Relaxed structures from a DFT study of the gas-phase protolysis Ta(CH3O)Br4 + CH3OH → Ta(CH3O)2Br3 + HBr

They can include metastable forms and fragments. Learned potentials proposed many of the starting structures.

The reactants' complex (4 Br, 2 C, 7 H, 2 O and 1 Ta atoms, singlet), relaxed in ωB97X-D3(BJ):
16
pbc="F F F"
Ta 0.331 0.104 0.419
Br -0.826 -1.392 -1.242
Br -1.852 0.55 1.517
Br 2.319 0.182 -1.137
Br 1.4 1.865 1.8
C 1.118 -2.687 1.668
H 2.201 -2.87 1.606
H 0.755 -2.905 2.684
H 0.585 -3.308 0.931
O 0.868 -1.333 1.376
C -1.538 1.999 -1.647
H -2.31 1.966 -0.871
H -1.729 1.218 -2.397
H -1.505 2.996 -2.108
O -0.278 1.751 -0.989
H 0.46 1.863 -1.609
